compound & symmetry & theory & result \\
\hline
NaAgPtCl6 & P312 & PBEsol & lowest optical phonon frequency at Γ (imaginary shown as negative) -36.93 cm⁻¹ \\
RbKSe & P42/mmc & PBEsol & lowest optical phonon frequency at Γ (imaginary shown as negative) 58.33 cm⁻¹; orientationally averaged electronic relative permittivity ε_r,∞ 3.392; n_∞ (orientational average) 1.842 \\